Computed values

r2SCAN + T-matrix and Boltzmann transport predicts that beryllium-site indium (In_Be) in bromellite (beryllium oxide) (q = +1, without phonon-carrier scattering, orientational average) (remark: this method missed its lab check on dopants that give free carriers; the defect's scattering is probably a little low) has a critical defect density nc for a 10% loss of lattice thermal conductivity (LTC) at 300 K of 4.7e+18 cm^-3 and a critical defect density nc for a 50% loss of lattice thermal conductivity (LTC) at 300 K of 6.5e+19 cm^-3. r2SCAN+rVV10//rev-vdW-DF2 gives the reaction SiI3OC(CH3)(CHC(CH3)(O))* → acac* + SiI3* on Si-terminated IrSi(011) (axes b < a < c) (acac: acetylacetonate) (remark: not checked against measurements; a lower, chelated state may have been missed) a surface reaction energy ΔE, each adsorbate in its own cell of -1.19 eV. hybrid DFT (HSE06) predicts that Sr on Ge's site in zinc-blende GeSi in F-43m (remark: not converged with the cell's size) has a full width at half maximum of the emission band at 300 K for electron capture at charge 0 of 0.22 eV. HSE06-D3(BJ)//r2SCAN+rVV10 gives tetrakis(dimethylamido)hafnium adsorbed on a full inhibitor layer of acetic acid (bound by AcOH + OH* → C2H3O2* + H2O; 3.9 per nm²), less one molecule per cell, on a-Ta₂O₅ with an OH site density of 4.7 sites/nm² (1.27 nm² periodic slab model) (remark: not checked against measurements; one patch of a glass that a learned potential made; the slab has a lower form) an energy of molecular adsorption, with negative values meaning bound of -1.52 eV.